DFT results

rev-vdW-DF2 gives a neutral Au vacancy in AuMnSn (F-43m) (24-atom cell) a D(E) averaged from about 0.4 eV below to about 0.4 eV above E_F of 0.387 states/eV per atom, a spin polarization P close to the Fermi level of 8.62 % and a highest spin moment of any atom of 3.930 μ_B.
DFT-PBEsol predicts that a neutral N vacancy (site 2 of 3) in TiMo3CN3 (P3m1) (32-atom cell) has a D(E) averaged from about 0.4 eV below to about 0.4 eV above E_F of 0.386 states/eV per atom.
DFT (LDA) gives O substituting for N in delta-WN (P-6m2) (under +0.8% of biaxial strain in the (0001) plane, 5.56% O) a D(E) averaged from about 0.4 eV below to about 0.4 eV above E_F of 0.440 states/eV per atom.
PBE+D3(BJ) gives Sb_Te in TaMo₃S₆Te₂ (P6̄m2) (1/6 substitution) a D(E) averaged from about 0.4 eV below to about 0.4 eV above E_F of 0.276 states/eV per atom.